Computed values

PBE+D3(BJ) run on Mg2SnSe6Te, sheet finished: VBM depth below vacuum = 5.62 eV
DFT (LDA) run on A15 V3Ga (Pm-3n), +1.12% shear strain between [110] and [001] finished: N(E) within ~0.2 eV of EF = 1.828 states/eV per atom
HSE03 run on ordered InTe0.25Se0.25S0.5 (P3m1), +3% biaxial strain in the (0001) plane (remark: doubtful: the step to a band edge, which was taken from another method's bands, may not hold here) finished: calculated energy gap = 0.21 eV
SevenNet-0 (machine-learned potential) run on CuInAl (F-43m) finished: bulk elastic modulus = 73 GPa